{"formula": "transition state of the gas-phase ligand exchange Rh(EtCp)(cod) + Al(CH3)3 → Rh(CH3)(cod) + Al(EtCp)(CH3)2", "case": "singlet path, step 1 of 2; cod: 1,5-cyclooctadiene", "xc": "ωB97X-D3(BJ)", "Rh-C bond length (bond that breaks during the reaction) [angstrom]": 2.21, "rhodium-carbon bond order from Mayer analysis for the bond that the reaction breaks": 0.92, "Al-C bond length (bond that breaks during the reaction) [angstrom]": 1.99, "aluminum-carbon bond order from Mayer analysis for the bond that the reaction breaks": 0.98, "Rh-C internuclear distance for the bond formed in going from reactants to products [angstrom]": 3.10, "Mayer bond order (MBO) of the Rh–C bond created during the reaction": 0.08}
{"formula": "gas-phase protolysis RhCp(CO)2 + CH3C(O)OH → Rh(CH3C(O)O)(CO)2 + CpH", "xc": "ωB97X-D3(BJ)", "internuclear separation of the reacting Rh–C bond in the first reactant [angstrom]": 2.23, "MBO(Rh–C) for the reacting bond in the first reactant": 1.68, "Hirshfeld charge q_Rh in reactant 1 [e]": 0.21, "second reactant's reacting H–O bond length [angstrom]": 0.97, "Mayer bond order in reactant 2 of the H–O bond involved in the reaction": 0.95}